r2SCAN gives MgLaCd (No. 63) an average distance from Cd to its 14 nearest neighbors of 3.572 Å.